## Cs2ZnSnTe3Se (space group Cm)
WC results
remark: doubtful: it includes the strain energy of another functional's geometry
alloy formation enthalpy from the I-42m parent compounds Cs2ZnSnTe4 and Cs2ZnSnSe4: 6.573 meV per atom